Calculated properties

Task: estimate the r2SCAN+rVV10 result for a free-standing (011) slab of polar orthorhombic (Pca21) ZrO₂ with 12 cation layers (polar axis c, with 3 H2O taken up on each face and 1 × (H⁺ taken off on the positive face and H⁺ added on the negative face) per 38 Å² cell) (remark: not checked against measurements; rough, as the bare film leaves this phase).
Answer: total adsorption energy E_ads of H₂O per cell, referenced to the clean film (negative = exothermic) -8.229 eV

Q: What does r2SCAN+rVV10 give for a free-standing (011) slab of polar orthorhombic (Pca21) Hf₀.₅Zr₀.₅O₂ with 8 cation layers (polar axis c, Hf and Zr in alternate planes, with 1 × (NH2⁻ added on the positive face and H⁺ added on the negative face) per 37 Å² cell) (remark: not checked against measurements; rough, as the bare film leaves this phase)?
A: The ΔE_rxn per pair of charges added to the faces (clean-slab reference, NH₃ consumed, exothermic if negative) is -0.703 eV.

Task: estimate the r2SCAN+rVV10 result for a freestanding (100)-oriented tetragonal HfO₂ (P42/nmc) thin film with a thickness of 8 cation layers (indexed on a 3.6 × 3.6 × 5.2 Å cell, with 1 H2O taken up on each face per 37 Å² cell) (remark: this method missed its lab check; it may have no barrier to the lower form; rough, as the bare film leaves this phase; only metastable).
Answer: adsorption energy per H₂O relative to the bare film (negative if favorable) -1.607 eV

Q: What does r2SCAN+rVV10 give for a free-standing (0001) film of 4 cation layers cut from hexagonal (P-3m1) La2O3 (indexed on a 3.9 × 3.9 × 6.1 Å cell, 2×2 cell, with 7 H2O taken up on each face per 53 Å² cell) (remark: this method missed its lab check; the film left that phase as it relaxed, and what it became depends on the search; the phase may yet survive in DFT)?
A: The adsorption energy per H₂O relative to the bare film (negative if favorable) is -1.199 eV.

Task: estimate the r2SCAN+rVV10 result for free-standing wz-ZnO(0001) (bulk space group P6_3mc, thickness of 6 cation layers) (2×2 cell, with 2 × (F⁻ added on the positive face and H⁺ added on the negative face) per 36 Å² cell) (remark: not checked against measurements; rough, as the bare film leaves this phase).
Answer: ΔE_rxn per pair of charges added to the faces (clean-slab reference, HF consumed, exothermic if negative) -3.148 eV